Computed values

Calculations on Ra₃CaTa₂O₉ [P3̄m1, #164] with r²SCAN yield an energy offset between the first and second valence bands of 0.00 eV.
With r²SCAN, we obtain for NASICON-type silver titanium phosphate an energy offset between the first and second valence bands of 0.00 eV.